Q: What does DFT-HSE06 give for the H interstitial (H_i) in IrV3O9 (space group C2/c)?
A: The transition level above valence band (+1/0) is 0.56 eV and the transition level below conduction band (+1/0) is 1.11 eV.